BaGa2Ni3 (P6/mmm, No. 191); r2SCAN; bulk modulus B0: 99 GPa
CuPuS3Sr (Cmcm, No. 63); r2SCAN; magnitude of ms(Pu) with SOC: 4.56 μB; total spin magnetic moment with spin-orbit coupling: 4.85 μB per formula unit